| Formula | Space group | Case | Functional | Result |
|---|---|---|---|---|
| Ti2Ta2Ir | I4/mmm, no. 139 | 193Ir Mössbauer spectrum | r²SCAN | isomer shift against Ir metal (Ir) 1.25 mm/s |
| Y3Ir2In | P4/mmm, no. 123 | 193Ir Mössbauer spectrum | r²SCAN | isomer shift against Ir metal (Ir) 1.51 mm/s |
| Sr4IrBi | C2/c, no. 15 | 193Ir Mössbauer spectrum | r²SCAN | isomer shift against Ir metal (Ir) 1.54 mm/s |
| CrRh2Ir | Amm2, no. 38 | 193Ir Mössbauer spectrum | r²SCAN | isomer shift against Ir metal (Ir) 0.90 mm/s |
| CaYIrGa | Amm2, no. 38 | 193Ir Mössbauer spectrum | r²SCAN | isomer shift against Ir metal (Ir) 1.69 mm/s |
| AgRhIrO6 | P-31c | 193Ir Mössbauer spectrum | r²SCAN | isomer shift against Ir metal (Ir) 0.61 mm/s |
| Ti6IrTe2 | P-62m | 193Ir Mössbauer spectrum | r²SCAN | isomer shift against Ir metal (Ir) 2.83 mm/s |
| Ti6IrCu | I4/mmm, no. 139 | 193Ir Mössbauer spectrum | r²SCAN | isomer shift against Ir metal (Ir) 2.47 mm/s |
| CrIrGa2 | Fm-3m, no. 225 | 193Ir Mössbauer spectrum | r²SCAN | isomer shift against Ir metal (Ir) -0.52 mm/s; quadrupole splitting (Ir) 0.00 mm/s |
| Bi2IrSe4Cl | C2/m, no. 12 | 193Ir Mössbauer spectrum | r2SCAN+rVV10 | isomer shift against Ir metal (Ir) -1.17 mm/s |
| YIrZn | Pnma, no. 62 | 193Ir Mössbauer spectrum | r²SCAN | isomer shift against Ir metal (Ir) 1.64 mm/s |
| NiIrZn | I4mm | 193Ir Mössbauer spectrum | r²SCAN | isomer shift against Ir metal (Ir) 0.19 mm/s |
| Ni4IrCu | C2/m, no. 12 | 193Ir Mössbauer spectrum | r²SCAN | isomer shift against Ir metal (Ir) 0.97 mm/s |
| SrIrZn2 | R3m, no. 160 | 193Ir Mössbauer spectrum | r²SCAN | isomer shift against Ir metal (Ir) 0.77 mm/s |
| Ca2Ir2Sn | Immm | 193Ir Mössbauer spectrum | r²SCAN | isomer shift against Ir metal (Ir) 1.34 mm/s |
| NiRh6Ir2 | P-1, no. 2 | 193Ir Mössbauer spectrum | r²SCAN | isomer shift against Ir metal (Ir) 0.69 mm/s |
| CoIrPt14 | Amm2 | 193Ir Mössbauer spectrum | r²SCAN | isomer shift against Ir metal (Ir) -0.48 mm/s |
| IrPd3Pt4 | I4/mmm, no. 139 | 193Ir Mössbauer spectrum | r²SCAN | isomer shift against Ir metal (Ir) -0.41 mm/s |
| IrHCl6 | C2/m, no. 12 | 193Ir Mössbauer spectrum | r2SCAN+rVV10 | isomer shift against Ir metal (Ir) -0.46 mm/s |
| Sr2IrPtSn4 | Amm2 | 193Ir Mössbauer spectrum | r²SCAN | isomer shift against Ir metal (Ir) -0.38 mm/s |
| Mo2IrB2 | Pnnm | 193Ir Mössbauer spectrum | r²SCAN | isomer shift against Ir metal (Ir) 0.40 mm/s |
| Mg8Ir2In | C2/m, no. 12 | 193Ir Mössbauer spectrum | r²SCAN | isomer shift against Ir metal (Ir) 1.32 mm/s |
| Sc4Ir2Al | R-3m | 193Ir Mössbauer spectrum | r²SCAN | isomer shift against Ir metal (Ir) 2.17 mm/s |
| LaRuIrB2 | I-4m2 | 193Ir Mössbauer spectrum | r²SCAN | isomer shift against Ir metal (Ir) 0.67 mm/s |